DFT results

## wolframite InTaO4
HSE06@PBE results
calculated band gap: 5.46 eV

## BaCaSn2O6 (#225)
DFT-PBE results
double refraction (n_e − n_o): 0.000

## SrCaBr2Cl2 (#160)
DFT-PBE results
cell volume per atom: 30.0 Å^3/atom

## In3Al2P3As2 (11-20) surface (#160), 8.3 Å thick layer
DFT-PBE results
E_surf: 0.55 J m⁻²

## Nb2AsP (010) surface (#44), 3.4 Å thick layer
DFT-PBEsol results
E_vac − E_VBM: 5.03 eV

## TiNbSi4 (110) surface (#22), 8.3 Å thick layer
PW91 results
calculated band gap: 0.00 eV

## GeSi2 (#1), B incorporated on the Si sublattice (B_Si) (site 2 of 8), substitution level 1/16
DFT-PBEsol results
remark: doubtful: it includes the strain energy of another functional's geometry
substitution energy E_sub: 0.59 eV

## PdNi2 (#164)
MEAM (force field) results
cell volume per atom: 12.5 Å^3/atom

## Zr3TiTe8 (#10)
PBE+D3(BJ) results
calculated density: 6.798 g/cm³
mean nearest-neighbour distance: 2.834 Å
lattice parameter a: 6.646 Å
unit-cell parameter b: 3.823 Å
c lattice constant: 12.91 Å
angle between the a and c axes of the conventional cell: 90.23 °

## Al5GaN6 (10-10) surface (#157), 9.4 Å thick layer
DFT (r2SCAN) results
calculated band gap: 3.36 eV

## 4H-SiC (P63mc), (10-10) surface, 10.7 Å film, hydrogen-capped
DFT (LDA) results
remark: doubtful: it includes the strain energy of another functional's geometry
surface energy γ relative to the bulk crystal and gas-phase H2: -0.149 J m⁻²

## TiPS3 (#148)
DFT (LDA) results
remark: doubtful
net spin moment: 0.00 μB/atom

## scheelite LuVO4 (001) surface, 8.2 Å thick layer
DFT-PBE results
E_vac − E_VBM: 7.36 eV

## fcc Cu (110) surface, 8.8 Å thick layer
DFT (LDA) results
electron work function: 4.38 eV
experimental value: work function 4.7 eV (fcc, (110) face)

## W2Mo5, thin film exposing the (001) face, thickness ≈ 10 Å, indexed as {411} in the underlying cubic cell
optB88-vdW results
electron work function: 4.13 eV

## Si5P6O25 (#148)
DFT-PBE results
lattice parameter a: 7.981 Å
c lattice constant: 24.38 Å

## CdGa2GeN4 (#82), neutral Ge on the Cd site (Ge_Cd), 32-atom supercell, referenced to the pure elements
MACE-MPA-0 (machine-learned potential) results
defect formation enthalpy ΔH_f: 0.58 eV

## Cd2HgZnTe4 (I-4), neutral Hg-on-Cd antisite (site 1 of 2), 40-atom cell
DFT-PBE results
avg. 1NN radial relaxation around the defect (+ outward, − inward): 0.011 Å
maximum host-atom displacement: 0.011 Å

## Sb3GaSe4Te2, Cl substituting for Se (site 1 of 4) in a sheet, 1 in 8
DFT-PBE results
mean nearest-neighbor distance d_NN of the dopant site: 2.277 Å

## ZnCd4S4Se (Cm)
DFT (r2SCAN) results
calculated band gap: 1.42 eV

## HfZr2N3 (#164)
TPSS results
electronic density of states near the Fermi level (within about 0.4 eV): 0.300 states/eV per atom

## zinc-blende SiGe
rSCAN results
cell volume per atom: 21.4 Å^3/atom

## Ru2Al3 (I4/mmm)
DFT (LDA) results
remark: doubtful: it includes the strain energy of another functional's geometry
ΔH_f: -0.67 eV/atom

## Ga3Te4 (#227)
DFT (r2SCAN) results
lattice parameter a: 11.73 Å